formula	space group	theory	remark	total (electronic + ionic) dielectric constant
GaMgAsO	Pca21, No. 29	DFT (PBEsol)	doubtful	14.2